When the (001) face of CrScC₂ (Pmmn) is calculated with r²SCAN, the work function Φ is 3.74 eV. When Sc5HfN6 (C2/m) is calculated with isotropic Eliashberg theory in r²SCAN, the superconducting critical temperature Tc (isotropic Migdal–Eliashberg, r2SCAN) is 0.0 K. We ran r²SCAN on InCu₂Sc₂ (P4/mbm) and found that its atomic volume is 17.9 A^3/atom. We ran r²SCAN+U on Cu₃SrO₄ (Cmmm) and found that its ΔEf is -1.38 eV per atom. We ran r²SCAN on the (100) face of Pd₃Mo (Pmmn) and found that its work function Φ is 4.98 eV. We ran HSE06 on Bi₂LaO₄Cl (P4/mmm) and found that its ΔEf is -2.01 eV per atom. When CuSbS (Pnma) is calculated with HSE06, the ΔEf is -0.23 eV per atom. We ran r²SCAN on CrSc₃O₆ (R-3) (temperature: 300) and found that its 4-phonon to total scattering rate ratio for heat-carrying modes (phonon BTE, r2SCAN, 300 K) is 2.3 % and its Λ50 at 300 K (phonon BTE, r2SCAN) is 63.8 nm. When MnFe2O4 (Fd-3m) is measured, the density is 5 g/cm³ (spinel, X-ray density). We ran r²SCAN on jacobsite (manganese ferrite) and found that its density ρ is 5.06 g cm⁻³, its energy relative to competing phases is 1 meV/atom and its atomisation energy per atom is 5.21 eV per atom. We ran r²SCAN on BeHg₂Te₃ (Cc) and found that its K0 is 45 GPa. When CaSb₂Te₄ (R-3m) is calculated with AMSET without the carriers' screening of phonons (r²SCAN's bands fitted to HSE06's, with spin-orbit coupling), the AMSET-calculated hole mobility μh at 600 K is 24 cm²/Vs, the maximum p-type power factor at 600 K from AMSET is 4.1 μW/(cm K²), the S (AMSET, p = 10¹⁹ cm⁻³, T = 600 K) is 281 uV/K, the ZT_max (p-type, T = 600 K, κph assumed) is 0.21, the hole mobility μh at 600 K along the second-highest-mobility axis (AMSET) is 31 cm²/Vs and the polar optical phonon scattering rate of holes in the pure crystal at 600 K is 138.3 per ps. When GaCdSbTe (Pca2₁) is calculated with r²SCAN+rVV10, the density ρ is 5.72 g cm⁻³, the energy relative to competing phases is 35 meV/atom and the atomisation energy per atom is 2.74 eV per atom. We ran linear response in PBEsol on InNi₂Sc₄Si₄ (C2/m) and found that its electron-phonon coupling constant λ is 0.20. We ran HSE06 on GaCuGeS₄ (I-4) and found that its theoretical smallest valence-to-conduction band separation at the same k-point is 2.83 eV. We ran r²SCAN on C15 Fe₂Hf and found that its shear modulus G is 97 GPa and its Young's modulus is 241 GPa. We ran the Boltzmann equation for a metal (r²SCAN, scaled by Ziman's formula, with PBEsol's spin-orbit correction) on LaTe (P63/mmc) (spin-orbit: if heavy) and found that its ρph(77 K) from Ziman's formula (r2SCAN, with any SOC correction) is 8.79 μΩ-cm.